[r²SCAN+D3(BJ)] NaSnP (sodium tin phosphide) (P63mc, no. 186): formation energy = -0.40 eV atom⁻¹
[TPSS] ordered MgS0.25Te0.75 (Pmn21, no. 31): formation energy = -1.06 eV atom⁻¹
[r²SCAN] Al6P5As (Pmm2, no. 25): formation energy = -0.73 eV atom⁻¹
[HSE] Zn3MgSe2Te2 (Amm2, no. 38) (remark: doubtful: it includes the strain energy of another functional's geometry): formation energy = -0.83 eV atom⁻¹
[optB88-vdW] Y-Os compound YOs (P63/mmc, no. 194): formation energy = -0.32 eV atom⁻¹
[MACE-MPA-0 (machine-learned potential)] Fe-Al-Pb compound Fe3Al2Pb (P-6m2, no. 187): formation energy = 0.07 eV atom⁻¹
[r²SCAN+D3(BJ)] ZnAsSe2S (P-1): formation energy = -0.30 eV atom⁻¹
[r²SCAN] Mo2Ti3Ge3C8 (P3m1, no. 156): formation energy = 0.18 eV atom⁻¹
[PBEsol+D3(BJ)] Na8SF6 (R-3) (remark: doubtful: it includes the strain energy of another functional's geometry): formation energy = -2.33 eV atom⁻¹
[HSE06+D3(BJ)] BiSbAs2 (R3m, no. 160): formation energy = 0.03 eV atom⁻¹
[GGA-PBEsol] Co2NiGe3 (cobalt nickel germanide) (C2/m, no. 12): formation energy = -0.13 eV atom⁻¹
[r²SCAN+D3(BJ)-ATM] ordered AgCl0.75Br0.25 (Pm-3m, no. 221): formation energy = -0.64 eV atom⁻¹